Computed values

methylated amorphous SiO2 (a model of SiOCH), with 2.8 Si-CH3 and 1.4 OH per nm², reaction [C2H3O2]* + Ru(EtCp)2 → EtCp* + [C2H3O2]Ru(EtCp) (Ru(EtCp)2 = bis(ethylcyclopentadienyl)ruthenium) at a full inhibitor layer of acetic acid (bound by AcOH + OH* → C2H3O2* + H2O; 0.7 per nm²), 1.45 nm² cell by r²SCAN+rVV10 (remark: not checked against measurements; a higher saddle may lie on the way; from a constrained structure, not a true saddle; one patch of a glass that a learned potential made; the slab may have a lower form) -> transition-state energy (relative to the separated reactants) 2.39 eV, activation barrier (from the adsorbed state) 3.08 eV
isolated neutral Xe–Hg diatomic system, lowest electronic state found, spin-unrestricted by scalar-relativistic Hartree-Fock (remark: unlike r2SCAN's) -> net number of unpaired spins (0.7 Å apart) 4, net number of unpaired spins (0.9 Å apart) 2
dication [Ga(C2F3O2)(H2O)5]²⁺ in water, octahedral, singlet, ligand bound by 1 carboxyl O; ligand, in any protonation state: trifluoroacetate by B3LYP-D4/C-PCM with no outer waters -> highest harmonic wavenumber 3786 cm-1
gas-phase reaction SiCl3F → SiCl2F + Cl by r²SCAN+rVV10//PBE0-D3(BJ) -> reaction enthalpy at 298 K 458.1 kJ/mol
dissociation of adsorbed AlF2I into adsorbed AlFI and F on the Al/Ni-terminated NiAl(110) surface by rev-vdW-DF2 -> Al-F distance in the transition state (breaking bond) 3.04 Å, magnitude of the transition state's imaginary frequency (rigid slab) 35 cm-1, net Bader charge on the adsorbate in the transition state -0.66 e, zero-point correction to the forward barrier -0.01 eV
bare Cu(100), ordered monolayer of the thiol C18H38S (R-SH → RS* + ½ H2, R = octadecyl), 4.51 molecules per nm², 2 per cell by rev-vdW-DF2 (remark: this kind of calculation missed its lab check; without the metal adatoms that real thiolates bind; such tilts were far too large) -> mean tilt of the tails from the surface normal 36.5 degrees
a Ga dangling bond (backed by three N) with Si in place of the Ga near the interface of Al2SiO5 on GaN(0001), 0.8 Å into the GaN from interface 1, the Ga face, (0001), of GaN against Al2SiO5 by HISS (remark: one site in one model; the same calculation in HSE06 missed its lab check) -> transition level above valence band of GaN (+2/+1) 2.28 eV, transition level above valence band of GaN (+1/0) 3.24 eV
ZrO2:(Y,V) in the polar Pca2₁ phase, on 3.12% and 3.12% of cation sites respectively, stress-free, one quasi-random Zr30YVO64 cell, single domain, axis 1 the long one and 3 along the polarization as counted from fluorite by r²SCAN+rVV10 (remark: not checked against measurements) -> elastic constant C11 322 GPa, elastic constant C22 369 GPa, elastic constant C33 364 GPa, elastic constant C23 122 GPa, elastic constant C13 96 GPa, elastic constant C12 123 GPa
gaseous SnH2I⁺, singlet, cation of: dihydridoiodotin by ωB97X-D3(BJ) -> Hirshfeld charge on the Sn atom 0.79 e, Hirshfeld charge on each H atom 0.01 e, Hirshfeld charge on the I atom 0.18 e
4H-silicon carbide, Cd atom occupying a Si lattice site, on the hexagonal site of Si, net spin 1 μB at charge -1 and 0 μB at charge -2 by HSE06 (remark: such values missed their lab check) -> emission width at 0 K (electron capture at charge -1) 0.38 eV, emission width at 0 K (hole capture at charge -2) 0.34 eV
isolated neutral Zr–Pb diatomic system, lowest electronic state found, relative to the separate atoms by scalar-relativistic CCSD(T) (remark: not checked against measurements; lacks spin-orbit coupling, which matters here) -> interaction energy (1.1 Å apart) 190.0 eV, interaction energy (1.2 Å apart) 127.1 eV, interaction energy (1.3 Å apart) 86.21 eV, interaction energy (1.4 Å apart) 58.84 eV, interaction energy (1.5 Å apart) 40.01 eV, interaction energy (1.6 Å apart) 26.86 eV
scission of surface-bound CH3NH into surface-bound CH3 and NH on the Al/Co termination of CoAl(110) by rev-vdW-DF2 -> C-N distance in the transition state (breaking bond) 1.89 Å, magnitude of the transition state's imaginary frequency (rigid slab) 617 cm-1, net Bader charge on the adsorbate in the transition state -0.86 e, zero-point correction to the forward barrier -0.10 eV
gaseous IrCp(C4H6), name: (butadiene)(cyclopentadienyl)iridium by ωB97M-V//ωB97X-D3(BJ) -> change in the cation's energy on relaxing from the neutral's geometry -0.48 eV
amorphous organosilicate dielectric (SiCOH) averaging 0.33 methyl groups per silicon atom (simulated as Si30C10O55H30), one Xe atom, at one cell's lowest site, centred 2.61 Å from the nearest atom of the undisturbed glass, closest contact Xe to H 2.98 Å by PBE0-D3(BJ) on r²SCAN+rVV10 geometries (remark: not checked against measurements; the glass is a bond-switching model) -> solution energy (from the free gas, negative if bound) -0.29 eV
Cl adsorbed on clean W(110), coverage 4.7 nm⁻², removal of one surface atom as W(g), 0.85 nm² cell by r²SCAN+rVV10 (remark: not checked against measurements; an upper bound) -> removal energy (at the easiest site found, with any ligands taken from the surface) 9.37 eV
unpassivated, adsorbate-free Si(001) surface, 2×1, reaction AsH3(g) → AsH2* + H* (dissociative adsorption; AsH2 goes to the Ga atom and H to the Si atom) at the two atoms of one dimer (bare Si and bare Ga), 2.36 nm² cell by r²SCAN+rVV10 (remark: not checked against measurements) -> reaction energy (from the separated reactants to the product) -1.74 eV